Calculated properties

gaseous MgCl(NH2), name: amidochloromagnesium by binary-encounter-Bethe (BEB) theory on G0W0 levels//ωB97X-D3(BJ) (remark: not checked against measurements) → electron-impact ionization rate coefficient (Maxwellian electrons, kT = 2 eV) 3.2e-16 m³/s, electron-impact ionization rate coefficient (Maxwellian electrons, kT = 3 eV) 2.5e-15 m³/s, electron-impact ionization rate coefficient (Maxwellian electrons, kT = 5 eV) 1.5e-14 m³/s, electron-impact ionization rate coefficient (Maxwellian electrons, kT = 10 eV) 7.3e-14 m³/s
Zr–O bond cleavage in Zr(OH)3-OZr(OH)3 (a cluster model of ZrO2) by H3PO4 in aqueous solution, 6 further explicit waters, etchant at 1 mol/L, a path on which the metal first binds the new group by PBE0-D3(BJ)/SMD//B3LYP-D4 (remark: this method missed its lab check; the change with temperature is unreliable; the metal has fewer neighbors than in many solids, so may react far more easily than its film; the metal may hold too few waters; ωB97M-V's barriers on metals are below measured ones; forms with a further bridge, which can be much lower, were left out) → log10 of the Eyring rate per bond in s⁻¹ (80 °C, 1 mol/L of etchant) 4.6, log10 of the Eyring rate per bond in s⁻¹ (160 °C, 1 mol/L of etchant) 6.0
Cu2O(111) (clean surface), C atom (bonded to H and 2 C) of intact adsorbed acetylacetone (enol), coverage 0.81 per nm² by r2SCAN on r2SCAN+rVV10 geometries (remark: another termination may be more stable; the surface is metastable, as it has a lower form; includes a rearrangement of the slab; less sure, as electrons probably drifted into a level that the hole pulls down) → Bader charge of C (with the core hole, counting its charge) -1.24 e, adsorbate's gain of Bader electrons with the core hole (which overstates the charge transfer) 0.22
GaSb, pair made of a tellurium substitutional on antimony and a zinc substitutional on gallium (Te_Sb–Zn_Ga), in its lowest form at each charge by DD-r2SCAN (remark: not checked against measurements) → relaxation volume (charge 0) 1.4 Å³, slope of the formation energy with tensile biaxial strain in the (001) plane (charge 0) -5 meV/%, slope of the formation energy with tensile strain under uniaxial stress along [110] (charge 0, minimum over orientations) -4 meV/%, slope of the formation energy with tensile strain under uniaxial stress along [110] (charge 0, maximum over orientations) -1 meV/%
MgO, pair made of a boron substitutional on magnesium and a gallium substitutional on magnesium (B_Mg–Ga_Mg), charge +2, atom: B with 3 O at 1.41 Å and 3 Mg at 2.44 Å, part of the defect by r2SCAN ΔSCF (remark: such values missed their lab check, which had only other elements) → core-level B 1s binding-energy shift (relative to B on Mg's site at charge +1) 0.27 eV, initial-state part of the B 1s shift (relative to B on Mg's site at charge +1) 0.25 eV, final-state (screening) part of the B 1s shift (relative to B on Mg's site at charge +1) 0.02 eV
amorphous indium gallium zinc oxide with an atomic ratio of In:Ga:Zn = 1:3:2, O atom (neighbours Zn at 1.89 Å (which has 4 O), Zn at 1.98 Å (4 O), In at 2.04 Å (5 O)), defect-free, quenched sample 8, 1 eV broadening, energy scale calibrated to ZnO's measured peak by LAK with a full core hole on r2SCAN geometries (remark: not checked against measurements; a learned potential made the glass) → peak cross-section of the O K-edge absorption (1st of 3 peaks) 0.84 Mb, peak cross-section of the O K-edge absorption (2nd of 3 peaks) 0.66 Mb, peak cross-section of the O K-edge absorption (3rd of 3 peaks) 0.76 Mb
Ir (Fm-3m), Ir-site Rh impurity at the 60° dislocation (b = 1/2⟨110⟩), Burgers vector 1/2⟨110⟩, line along ⟨110⟩, glide plane (111), one defect per 8.1 Å of line by PBEsol → distance of its best site from the core's centre 1.6 Å
OZn, iridium substitutional on zinc (Ir_Zn), net spin 0 μB at charge +3 and 1 μB at charge +2 by HSE06 (remark: from an extrapolated curve; such barriers missed their lab check, and real ones can be far lower) → classical capture barrier from the configuration-coordinate curves (electron capture at charge +3) 0.08 eV
extra H atom at an interstitial site near the amorphous ZrO2/amorphous Al2O3 interface, 5.8 Å into the amorphous ZrO2 from interface 2, bonded to 1 O at charge +1, bonded to 2 Zr at charge -1 by r2SCAN (remark: one site in one model; one charge is only metastable; the glass itself may hold the carrier; the H stays a proton, with its electrons on the stack's own atoms; its depth differs with its charge; the same calculation in HSE06 missed its lab check) → transition level above valence band of amorphous ZrO2 (+1/0) 4.15 eV
Ru-doped 2H-WSe2 (P63/mmc) with 4.17% of W sites substituted (6.7×10²⁰ cm⁻³), bulk layered crystal, periodic array of neutral dopants, at the undoped r2SCAN+rVV10 lattice, site symmetry mm2, no spin-orbit coupling by HSE06 on r2SCAN+rVV10 geometries (remark: not checked against measurements; another form is close in energy, and other methods may prefer it) → computed mean energy of the impurity band in the gap (above the valence band edge) 0.46 eV, computed bottom of the impurity band in the gap (above the valence band edge) 0.38 eV, computed top of the impurity band in the gap (above the valence band edge) 0.52 eV, filling of the impurity band in the gap 100 %, share on Ru of the impurity band in the gap 14 %, share on Ru's neighbors of the impurity band in the gap 12 %
4H-SiC (P63mc), Cl on C's site next to vanadium (V, which isn't a vacancy) on Si's site, 4H polytype, charge +2, spin 1, on the quasi-cubic site of C and the quasi-cubic site of Si, about C3v symmetry, nucleus: Cl with 3 Si at 2.29 Å and 1 V at 2.35 Å, part of the defect, 2.35 Å from the atom with the most spin by PBEsol on HSE06 geometries → quadrupole coupling eQVzz/h of ³⁵Cl 4.16 MHz, net spin on the atom (in its Voronoi cell) 0.057 electrons
Si_Al near the a-Al2O3/a-InGaZn4O7 interface, 5.2 Å into the amorphous Al2O3 from interface 1, at a site bonded to 4 O by TASK (remark: one site in one model; shallow levels aren't counted) → stable charge across the gap of amorphous InGaZn4O7 1 e
CuCl(110), ligand transfer Cl* + Ga(CH3)3 → CH3* + GaCl(CH3)2, which hands CH3 to a top Cu atom (originally bonded to 3 Cl), 1.60 nm² cell by RPBE//r2SCAN+rVV10 (remark: r2SCAN+rVV10 missed its lab check on barriers; a higher saddle may lie on the way; a lower path may exist; other bonds change too; the product has a lower form; the whole slab distorted, so it may not be the real surface) → overall barrier (largest rise from any state to a later one, desorption included) 1.31 eV
interstitial H near the interface of monoclinic ZrO2(001) on amorphous SiO2, 0.4 Å into the amorphous SiO2 from interface 1, bonded to 1 O at charge +1, bonded to 2 Zr at charge -1 by HSE06 (remark: one site in one model; a metastable level; the H stays a proton, with its electrons on the stack's own atoms; this method missed its lab check) → transition level above valence band of monoclinic ZrO2 (+1/0) 5.01 eV, transition level below conduction band of monoclinic ZrO2 (+1/0) 0.20 eV, transition level above valence band of amorphous SiO2 (+1/0) 5.55 eV, transition level below conduction band of amorphous SiO2 (+1/0) 1.92 eV
additional C atom in a-Mo2C, in one cell, at the highest saddle of the easiest endless path, with nearby atoms C 1.41, Mo 2.02, Mo 2.11, Mo 2.22, Mo 2.32, Mo 2.46 Å away, without zero-point energy by RPBE on rescaled r2SCAN geometries (remark: not checked against measurements; exchange with the host's own atoms wasn't searched, and may be easier; for H in metallic glasses such barriers are mostly above the measured ones; a learned potential made the glass) → activation energy of permeation (per atom, from diamond) 2.26 eV
clean W(110) surface, surface W atom (bonded to 10 W, and to 2 Si of the adsorbate; 0.1 Å above the adsorbate-free surface's top heavy atom) beside intact adsorbed Si2H6, coverage 0.88 per nm² by RPBE ΔSCF on r2SCAN+rVV10 geometries (remark: its lab check passed, but had no case like this; partly dissociated, with a bond stretched by over 18%; at best metastable, as a reacted form is lower) → core-level W 4f7/2 binding energy (from the Fermi level, calibrated to one measured line) 31.14 eV, core-level W 4f7/2 binding-energy shift (relative to the substrate's own line) -0.25 eV
Si3N4(0001) (β phase, OH: 6.0 nm⁻², NH: 6.0 nm⁻²), surface O atom (bonded to Si, and to Al of the adsorbate; accepting 2 H bonds from N; 0.1 Å below the adsorbate-free surface's top heavy atom) beside intact adsorbed AlCl3, coverage 0.67 per nm² by r2SCAN+rVV10 (remark: the surface is metastable, as it has a lower form; a bond of the surface opens) → bond length O-Si 1.61 Å, bond length O-Al (to the adsorbate) 1.75 Å, shortest hydrogen-bond length from H to its acceptor (accepted from N) 1.77 Å
Hf0.75Zr0.25O2, tetragonal, S.G. P42/nmc, 6.25% of cation sites occupied by Si, stress-free, one quasi-random Hf23Zr7Si2O64 cell by r2SCAN+rVV10 (remark: the tetragonal cell is distorted, and is tetragonal only on average) → effective coordination number of Si 4.0, mean bond length of Si 1.673 Å, effective coordination number of Hf 6.4, mean bond length of Hf 2.123 Å, effective coordination number of Zr 6.6, mean bond length of Zr 2.138 Å
CdTe (F-43m), in uniaxial strain normal to (111), lateral lattice held by PBEsol (remark: not checked against measurements) → ideal strength in uniaxial strain (first peak of the true stress) 6.43 GPa, engineering tensile strain at the peak stress 14.2 %
subsurface interstitial B in the ferromagnetic Ni(111) slab, 2.1 B atoms/nm², most stable site up to 2.15 Å deep by rev-vdW-DF2 (remark: this method missed its lab check on pure metals) → absorption energy (B taken from gaseous BH3 minus 3/2 H2, negative if exothermic) -1.13 eV, energy relative to B on the surface -0.56 eV
hexagonal La2O3 (P-3m1), N on O's site next to Si on La's site, in its lowest form at each charge by r2SCAN (remark: its two charges lie on unlike sites or axes; not checked against measurements) → transition level above valence band (0/-2) 4.06 eV, pressure coefficient of the transition level's height above the valence band (0/-2) 30 meV/GPa, pressure coefficient of the transition level's depth below the conduction band (0/-2) -28 meV/GPa
Al3Pt2 (P-3m1), O at a vacancy of Pt near Pt on Al's site, replacing one 1a Al atom by RPBE + defect scattering theory (remark: not checked against measurements) → residual resistivity in the dilute limit (averaged over directions) 47.1 μΩ cm per at.%
amorphous Ga2O3, Ga atom (bonded to 4 O; 3.26 Å from the defect) at an O vacancy holding two H (charge +2; as one H on metal and a hydroxyl; the missing O was bonded to 3 Ga; nearest metals Ga at 1.7 Å, Ga at 2.1 Å, Ga at 2.9 Å, Ga at 3.3 Å and Ga at 3.4 Å) by HSE06 on r2SCAN geometries (remark: such values missed their lab check; a learned potential made the glass) → quadrupole coupling C_Q of ⁷¹Ga -21.8 MHz
4-atom rhenium cluster on the (111) surface of platinum, lowest form found, unreacted with the surface by PBEsol (remark: the same calculation in r2SCAN+rVV10 missed its lab check) → binding energy per atom against isolated adatoms (positive if bound) 1.22 eV, energy to detach one atom as an isolated adatom 1.91 eV, energy per atom relative to the bulk metal 1.77 eV, binding energy per atom against free atoms (positive if bound) 7.01 eV, energy to split into adsorbed clusters of 2 and 2 atoms 2.58 eV
ZnTe (F-43m) with Al on 1.56% of the Zn sites (2.8×10²⁰ cm⁻³), periodic array of neutral dopants, at the undoped r2SCAN+rVV10 lattice, no spin-orbit coupling by LAK on r2SCAN geometries (remark: not checked against measurements) → shift of the valence band edge on doping (aligned at the host's cores) -0.023 eV, spectral weight kept by the valence band edge 98 %, share of the valence band edge on Al 0.1 %, shift of the conduction band edge on doping (aligned at the host's cores) -0.051 eV, spectral weight kept by the conduction band edge 91 %, share of the conduction band edge on Al 3.6 %
polar orthorhombic (Pca21) ZrO2 with Zn on 3.12% of the cation sites and compensating vacancies on 1.56% of the O sites, (111) film at 0% biaxial strain, one quasi-random Zr31ZnO63 cell, uniform polarization reversal through the tetragonal structure by LDA (remark: not checked against measurements) → switching barrier 25.4 meV per formula unit, energy of the reversed state relative to the start, with the dopants left in place 7.2 meV per formula unit, spontaneous polarization (half the charge switched along c) 51.3 μC/cm²
the gas-phase protolysis Nb((CH3)3CN)(N(CH3)2)3 + CH3OH → Nb((CH3)3CN)(N(CH3)2)2(CH3O) + HN(CH3)2 by ωB97M-V//ωB97X-D3(BJ) (remark: this method missed its lab check on transition metals' reaction enthalpies) → reaction enthalpy at 298 K -57.4 kJ/mol, Gibbs energy of reaction at 100 °C and 1 bar -64.7 kJ/mol, Gibbs energy of reaction at 200 °C and 1 bar -66.0 kJ/mol, Gibbs energy of reaction at 300 °C and 1 bar -67.2 kJ/mol, Gibbs energy of reaction at 400 °C and 1 bar -68.3 kJ/mol
Ni2Al3 (P-3m1), La migration by the vacancy mechanism, on Al's site, paired with a vacancy of Al by r2SCAN → Bader charge of La (in the lowest state) 1.43 e, magnetic moment of La (in the lowest state) 0 μB, relaxation volume (in the lowest state) 3.2 Å³, shortest La-Ni distance (in the lowest state) 2.66 Å, shortest La-Al distance (in the lowest state) 3.15 Å
amorphous In-Ga-Zn oxide (In:Ga:Zn = 1:3:6), O atom (bonded to 1 In and 2 Zn; 3.98 Å from the defect) at interstitial H (charge -1; as a hydroxyl; nearest metals Zn at 2.3 Å, Zn at 2.5 Å, Ga at 2.6 Å, Ga at 2.6 Å and Zn at 2.7 Å) by r2SCAN (remark: not checked against measurements; a learned potential made the glass; it may ionize in a larger cell; metals trap two of the electrons, and in HSE06 such forms are almost never as stable as charge +1; without the cell's charged background, about 0.2 eV higher per unit of positive charge; with the core hole its sign may differ) → initial-state O 1s binding-energy shift (relative to its element's mean in the defect-free film) -0.57 eV, initial-state O 1s binding-energy shift (relative to the same atom without the defect) -0.35 eV
ML TaOBr2 (structure type: NbOI2), relaxed from a polar start by r2SCAN (remark: not checked against measurements; it has no polar well) → lattice constant along the metal-oxygen chain axis 3.845 Å, lattice constant along the halogen-bridged axis 6.968 Å, thickness between its outer atomic planes 4.23 Å, metal dimerization (long minus short metal-metal distance across the halogen bridges) 1.040 Å
sapphire (Al2O3), rhenium substitutional on aluminum (Re_Al), charge +1, spin 3/2, about C3 symmetry, nucleus: O with 4 Al at 1.82 to 1.98 Å, 3.85 Å from the atom with the most spin, mean of 3 alike by r2SCAN on HSE06 geometries (remark: in a test radical the isotropic part was over 25% off the all-electron value) → isotropic ¹⁷O hyperfine coupling a -1.25 MHz, axial ¹⁷O hyperfine coupling b (A∥ = a + 2b) -0.34 MHz
Ge diffusion in bulk hcp Ru by RPBE (remark: the same calculation in r2SCAN missed its lab check) → energy of the substitutional Ge above the most stable state of Ge there 0.00 eV, energy of the pair of substitutional Ge and a vacancy on Ru sites above the most stable state of Ge there 2.25 eV